crystal; space group; functional; result; lab value
orthorhombic ordered Mg₀.₅Zn₀.₅O; Pbam; r2SCAN; "density 4.21 g/cm³; energy above competing phases 74 meV/atom; cohesive energy 4.45 eV/atom"; -
FeWN2; P63/mmc; r2SCAN; "density 11.35 g/cm³; energy above competing phases 78 meV/atom; states at Fermi level 0.22 per eV per atom"; -
Rh3Al4; Cmmm; r2SCAN; "density 6.73 g/cm³; energy above competing phases 56 meV/atom; cohesive energy 5.37 eV/atom; states at Fermi level 0.30 per eV per atom"; -
tetragonal Ni₃Pt₂Te; P4/nmm; r2SCAN; "density 11.82 g/cm³; energy above competing phases 51 meV/atom; cohesive energy 4.74 eV/atom; states at Fermi level 0.93 per eV per atom"; -
hexagonal N₃PdW₂; P6̄m2; r2SCAN; "density 12.91 g/cm³; energy above competing phases 68 meV/atom; cohesive energy 6.13 eV/atom; states at Fermi level 0.23 per eV per atom"; -
Mg2Cr3N5; R-3m; r2SCAN; "density 4.99 g/cm³; energy above competing phases 24 meV/atom; cohesive energy 4.63 eV/atom; states at Fermi level 0.69 per eV per atom"; -
tetragonal AgInMn₂Te₄; I4̄2m; r2SCAN+rVV10; "density 5.46 g/cm³; energy above competing phases 14 meV/atom; cohesive energy 3.28 eV/atom"; -
tetragonal Mo₇STa₈; P4mm; r2SCAN+rVV10; "density 13.49 g/cm³; energy above competing phases 19 meV/atom; cohesive energy 7.28 eV/atom; states at Fermi level 0.57 per eV per atom"; -
rhombohedral GdI₃; R3̄; r2SCAN+rVV10; "density 5.20 g/cm³; energy above competing phases -183 meV/atom; cohesive energy 3.76 eV/atom"; GdI3 (R-3): density 5.2 g/cm³ (single crystal, Ce-doped)
triclinic Li₃Cu(SO₄)₂·2H₂O; P1; r2SCAN; "density 2.49 g/cm³; energy above competing phases 32 meV/atom; cohesive energy 4.16 eV/atom"; -
monoclinic AsCsS₃; P2₁; r2SCAN+rVV10; "density 3.40 g/cm³; energy above competing phases -10 meV/atom; cohesive energy 3.27 eV/atom"; -
orthorhombic GaNdO₃; -; r2SCAN; "density 7.52 g/cm³; energy above competing phases 0 meV/atom"; density 7.561 g/cm³ (perovskite, from unit-cell volume)
trigonal Ni₃Si₆Y₂; P3̄m1; r2SCAN; "density 5.10 g/cm³; energy above competing phases 73 meV/atom; cohesive energy 5.24 eV/atom; states at Fermi level 0.20 per eV per atom"; -
TaW2Pd; P42/mmc; r2SCAN; "density 16.91 g/cm³; energy above competing phases 344 meV/atom; cohesive energy 6.88 eV/atom; states at Fermi level 1.08 per eV per atom"; -
Bi3Ga5O12; Ia-3d; r2SCAN; "density 7.88 g/cm³; energy above competing phases 25 meV/atom; cohesive energy 4.54 eV/atom"; -
rhombohedral Cs₃Cu₃P₂; R3̄m; r2SCAN; "density 4.68 g/cm³; energy above competing phases -37 meV/atom; cohesive energy 2.95 eV/atom"; -
orthorhombic SeSi₃Ti₂; Cmcm; r2SCAN+rVV10; "density 4.74 g/cm³; energy above competing phases 2 meV/atom; cohesive energy 5.27 eV/atom; states at Fermi level 0.20 per eV per atom"; -
K2NiO2; I4/mmm; r2SCAN; "density 2.86 g/cm³; energy above competing phases -28 meV/atom; cohesive energy 3.74 eV/atom"; -
orthorhombic O₆ScY₃; Ibca; r2SCAN; "density 4.78 g/cm³; energy above competing phases 32 meV/atom; cohesive energy 7.18 eV/atom"; -
monoclinic GaGe₇NbTi₃; C2; r2SCAN; "density 7.07 g/cm³; energy above competing phases 47 meV/atom; cohesive energy 4.59 eV/atom; states at Fermi level 0.32 per eV per atom"; -
hexagonal AuBa₃Cu₃Si₂; P6̄2m; r2SCAN; "density 6.13 g/cm³; energy above competing phases 56 meV/atom; cohesive energy 3.77 eV/atom; states at Fermi level 0.32 per eV per atom"; -
rhombohedral Fe₆GaRu₇; R3̄; r2SCAN; "density 10.08 g/cm³; energy above competing phases 34 meV/atom; cohesive energy 5.38 eV/atom; states at Fermi level 0.68 per eV per atom"; -
CrW2Mo2O15; P-1; r2SCAN+rVV10; "density 5.42 g/cm³; cohesive energy 5.85 eV/atom"; -
K2NiAs2; Cmcm; r2SCAN; "density 3.46 g/cm³; cohesive energy 2.79 eV/atom; states at Fermi level 0.466 per eV per atom"; -
trigonal Ac₂BaSbTe₂; P3̄m1; r2SCAN+rVV10; "density 6.79 g/cm³; energy above competing phases -4 meV/atom; cohesive energy 4.78 eV/atom; states at Fermi level 0.28 per eV per atom"; -
rhombohedral Ca₇Nb₂O₁₂; R32; MS2; density 3.86 g/cm³; -
Cu3AlTe3; Pnma; r2SCAN; "density 5.77 g/cm³; energy above competing phases 124 meV/atom; cohesive energy 3.31 eV/atom"; -
tetragonal HfMgN₂; I4₁/amd; r2SCAN; "density 8.59 g/cm³; energy above competing phases -158 meV/atom; cohesive energy 6.09 eV/atom"; -
BaIn2Te2Se2; Pnma; r2SCAN+rVV10; "density 6.19 g/cm³; energy above competing phases 109 meV/atom; cohesive energy 3.54 eV/atom"; -
monoclinic BO₄V; P2₁; r2SCAN; "density 2.49 g/cm³; cohesive energy 6.19 eV/atom"; -
tetragonal HfN₂Sc; P4/mmm; PBEsol; "density 9.31 g/cm³; energy above competing phases -7 meV/atom; states at Fermi level 0.21 per eV per atom"; -
GaSiAsO6; P312; r2SCAN; "density 5.55 g/cm³; energy above competing phases 76 meV/atom; cohesive energy 5.08 eV/atom"; -